## AlBN$_{2}$ (No. 156), -0.75% uniaxial strain along [1-100]
PBE results
remark: doubtful
m$_{e}$*: 0.50 m_e

## Al$_{3}$PSb$_{2}$ (No. 119)
LDA results
m$_{e}$*: 0.19 m_e

## rhombohedral NbKO$_{3}$
optB88-vdW results
m$_{e}$*: 0.75 m_e

## zinc-blende ZnS (No. 216)
GLLB-SC results
m$_{e}$*: 0.20 m_e
measured: electron mass 0.3 m_e (zincblende, 298 K)

## wurtzite BP (P63mc), +0.8% biaxial strain in the (11-20) plane
GFN1-xTB (tight binding) results
m$_{e}$*: 0.55 m_e
measured: unstrained BP (zincblende, F-43m): electron mass 0.67 m_e (300 K)

## AlBP$_{2}$ (No. 115)
PBEsol results
m$_{e}$*: 0.43 m_e

## CaMg2Bi2 (P-3m1)
PBE results
m$_{e}$*: 0.04 m_e

## aluminum arsenide AlAs, -0.8% biaxial strain in the (111) plane
PBE+D3 results
m$_{e}$*: 0.32 m_e
measured: unstrained AlAs (zincblende, F-43m): electron mass 0.35 m_e (X minimum)

## GaInB$_{2}$N$_{4}$ (No. 82)
mBJ results
m$_{e}$*: 0.40 m_e

## cesium calcium hydride CsCaH$_{3}$ (No. 221)
PBE+D3(BJ) results
m$_{e}$*: 0.45 m_e

## potassium tantalum oxide KTaO$_{3}$ (No. 221), -2.4% biaxial strain in the (001) plane
WC results
m$_{e}$*: 0.38 m_e
measured: unstrained KTaO3 (perovskite, Pm-3m): electron mass 0.8 m_e (density-of-states, Seebeck coefficient)

## zinc-blende CdS, at 4 GPa
LDA results
m$_{e}$*: 0.11 m_e
measured: CdS (P63mc) at ambient pressure: electron mass 0.2 m_e (0 K)

## zinc-blende GaP (F-43m), +1.2% biaxial strain in the (001) plane
revPBE results
m$_{e}$*: 0.32 m_e
measured: GaP (F-43m): electron mass 0.25 m_e (n-type, cyclotron mass, B along [100], pulsed-field cyclotron resonance)

## Pb$_{2}$SSe (No. 156)
PBEsol results
m$_{e}$*: 0.28 m_e

## scandium yttrium gallium nitride ScYGaN$_{3}$ (No. 156)
r²SCAN results
m$_{e}$*: 0.38 m_e

## YGaN2 (P-4m2)
rSCAN results
m$_{e}$*: 0.23 m_e

## CaF2 (Fm-3m), +1% biaxial strain in the (111) plane
PBEsol results
m$_{e}$*: 0.55 m_e

## cubic antiperovskite K$_{3}$OI, at 6 GPa
PBEsol results
m$_{e}$*: 0.31 m_e

## scandium indium aluminum nitride ScInAlN$_{3}$ (No. 156)
r²SCAN+rVV10 results
m$_{e}$*: 0.57 m_e

## magnesium zinc sulfide MgZn$_{2}$S$_{3}$ (No. 119)
revPBE results
m$_{e}$*: 0.21 m_e

## magnesium mercury zinc telluride MgHgZnTe$_{3}$ (No. 156)
LDA results
m$_{e}$*: 0.05 m_e

## Al$_{3}$AsSb$_{2}$ (No. 156), -3% uniaxial strain along [0001]
LAK results
m$_{e}$*: 0.15 m_e

## hexagonal Na$_{3}$Sb (No. 194)
PBE results
m$_{e}$*: 0.07 m_e

## B$_{6}$P (No. 166), +1.2% biaxial strain in the (0001) plane
r²SCAN results
m$_{e}$*: 0.36 m_e